## CsGaCdCl6 in P312
DFT-PBEsol results
calculated Eg (direct): 3.618 eV